Within HSE06 ΔSCF on r2SCAN geometries, a hydroxyl's O at interstitial H (charge +1) in amorphous multicomponent oxide with In, Ga and Zn cations in a mole ratio of 1:3:6 (remark: a learned potential made the glass; some sites aren't minima in HSE06; some sites include a lasting rearrangement of the glass) is found to have a 1σ width of the O 1s core-level shift (CLS) distribution for 15 sites of 0.43 eV. Within HSE06 ΔSCF on r2SCAN geometries, the O atom (of those within 4 Å) whose 1s level changes most at an O vacancy (charge +2) in amorphous oxide of In and Zn in the atomic ratio 1:1 (remark: not checked against measurements; a learned potential made the glass; some sites aren't minima in HSE06; some sites include a lasting rearrangement of the glass) is found to have a 1σ width of the O 1s core-level shift (CLS) distribution for 16 sites of 0.43 eV. Within LAK ΔSCF on r2SCAN geometries, the O atom (of those within 4 Å) whose 1s level changes most at an O vacancy holding one H (charge -1; with two electrons trapped on metals) in amorphous-phase Ga2O3 (remark: not checked against measurements; a learned potential made the glass; some sites include a lasting rearrangement of the glass; most sites are probably less stable than at charge +1) is found to have a 1σ width of the O 1s core-level shift (CLS) distribution for 12 sites of 0.58 eV. The O atom (of those within 4 Å) whose 1s level changes most at an O vacancy holding one H (charge -1; with two electrons trapped on metals) in InGaZnO4 (amorphous, low density, 4.75 g/cm³) was studied in HSE06 ΔSCF on r2SCAN geometries (remark: not checked against measurements; a learned potential made the glass; some sites may ionize in a larger cell; some sites aren't minima in HSE06; some sites include a lasting rearrangement of the glass; most sites are probably less stable than at charge +1), where its 1σ width of the O 1s core-level shift (CLS) distribution for 24 sites equals 0.43 eV. The O atom (of those within 4 Å) whose 1s level changes most at an O vacancy holding one H (charge +1) in amorphous multicomponent oxide with In, Ga and Zn cations in a mole ratio of 1:1:2 was studied in HSE06 ΔSCF on r2SCAN geometries (remark: not checked against measurements; a learned potential made the glass; some sites include a lasting rearrangement of the glass), where its 1σ width of the O 1s core-level shift (CLS) distribution for 17 sites equals 0.45 eV. Within r2SCAN ΔSCF, the O atom (of those within 4 Å) whose 1s level changes most at an O vacancy (charge +2) in amorphous multicomponent oxide with In, Ga and Zn cations in a mole ratio of 3:1:1 (remark: not checked against measurements; a learned potential made the glass; some sites aren't minima in HSE06; some sites include a lasting rearrangement of the glass) is found to have a 1σ width of the O 1s core-level shift (CLS) distribution for 16 sites of 0.39 eV.